Computed values

We ran LDA on a 2D slab of MoTe2 and found that its E_vac − E_CBM is 3.9 eV. When a sheet of BiSbTe3 (two layers, turned 180°, Te over a deeper Te) is calculated with r2SCAN+D3(BJ) (remark: doubtful), the E_vac − E_CBM is 4.1 eV. We ran LDA on a 2D slab of ZrSSe (two layers, turned 180°, Se over S) (remark: doubtful) and found that its E_vac − E_CBM is 5.5 eV. When a 2D slab of Bi2PbTe4 (two layers, parallel, Te over Te) is calculated with r2SCAN+rVV10, the E_vac − E_CBM is 4.3 eV. When a sheet of PtS2 (two layers, turned 180°, S over S) is calculated with MS2, the E_vac − E_CBM is 4.6 eV. We ran PBE+D3(BJ) on a 2D slab of PtSe2 and found that its E_vac − E_CBM is 4.3 eV. We ran GGA-PBE on a 2D slab of Sc2CdSe4 (two layers, parallel, Se over a deeper Se) and found that its E_vac − E_CBM is 4.1 eV. We ran optB86b-vdW on a 2D slab of WSeTe (two layers, turned 180°, Se over Te) (remark: doubtful) and found that its E_vac − E_CBM is 3.3 eV. When a 2D slab of ordered In0.5Ga0.5S (two layers, turned 180°, S over Ga) is calculated with r2SCAN+D4 (remark: doubtful), the E_vac − E_CBM is 4.1 eV. We ran PBE+D3(BJ) on a 2D slab of WS2 (two layers, turned 180°, S over W) and found that its E_vac − E_CBM is 3.9 eV. We ran HSEsol on a 2D slab of PtSeTe (two layers, parallel, Te over Se) (remark: doubtful) and found that its E_vac − E_CBM is 5.2 eV. We ran HSEsol on a 2D slab of CoBr2 (two layers, parallel, Br over Br) (remark: doubtful: the run may have ended in a false, metastable or unconverged electronic or spin state) and found that its E_vac − E_CBM is 4.1 eV. We ran PBE+D3(BJ) on a 2D slab of GaInSeTe (two layers, turned 180°, Se over In) (remark: doubtful) and found that its E_vac − E_CBM is 4.6 eV. When a 2D slab of InS (two layers, turned 180°, S over S) is calculated with LDA, the E_vac − E_CBM is 5.1 eV. When a 2D slab of Bi2SeTe2 (two layers, turned 180°, Te over Te) is calculated with PBE+D3(BJ) (remark: doubtful), the E_vac − E_CBM is 5.0 eV. When a 2D slab of MoSeTe (two layers, parallel, Te over Se) is calculated with PBE+D3(BJ) (remark: doubtful), the E_vac − E_CBM is 4.7 eV. We ran GGA-PBE on a sheet of WTe2 (two layers, parallel, Te over a hollow) (remark: doubtful) and found that its E_vac − E_CBM is 3.6 eV. When a 2D slab of Cd2AsBr is calculated with r²SCAN (remark: doubtful), the E_vac − E_CBM is 4.3 eV. When a 2D slab of BiSbSTe2 (two layers, parallel, Te over Sb) is calculated with LDA (remark: doubtful), the E_vac − E_CBM is 5.8 eV. We ran PBEsol+D3 on a 2D slab of BiSbSeTe2 (two layers, parallel, Te over Te) (remark: doubtful) and found that its E_vac − E_CBM is 4.2 eV. We ran LDA on a 2D slab of CdF2 (two layers, parallel, F over a deeper F) and found that its E_vac − E_CBM is 5.9 eV. We ran PBE+D4 on a 2D slab of Bi2Se3 (two layers, parallel, Se over Bi) and found that its E_vac − E_CBM is 5.0 eV. When a 2D slab of Bi2S3 (two layers, parallel, S over Bi) is calculated with PBE+D3(BJ), the E_vac − E_CBM is 5.3 eV. We ran LDA on a 2D slab of ZrS2 and found that its E_vac − E_CBM is 5.5 eV.